Simulation summary

Mg3CdZn4O8 (space group C2), Al_Zn center (site 2 of 3), 25% Al by LDA => calculated widest gap near the Fermi level 1.458 eV, calculated gap between filled and empty levels 0.000 eV
Pd2AgCuIn (space group R3m), (11-20) surface, 4.3 Å film by PET-OMAD-S (machine-learned potential) => surface energy 1.21 J/m²
Ag4Al7 (space group C2/m) by r2SCAN => volume 16.3 Å³ per atom
BeMg2SeS2 (space group Cm) by PET-OMAD-S (machine-learned potential) => bulk modulus 59 GPa
ThNI (space group P4/nmm), freestanding sheet, 3 layers by r²SCAN+D3(BJ) => ionization potential 6.18 eV
FeCo2Pt5Ni2 (space group P4/mmm), (110) surface, 3.8 Å film by r2SCAN => surface energy 2.21 J/m²
TiNbGaC (space group P63mc), neutral Ga interstitial, 32-atom cell, from the pure elements by HSE06 (remark: doubtful: it includes the strain energy of another functional's geometry) => defect formation energy 1.68 eV
TaSnS2Se2 (space group P-1) by HSE12s => calculated band gap 0.00 eV